Simulation summary

## orthorhombic Br$_4$FeTl (space group Pnna, orthorhombic), (001) slab, 10.1 Å slab
SevenNet-0 (machine-learned potential) results
remark: not the ground state
surface energy per unit area: 0.0 J/m2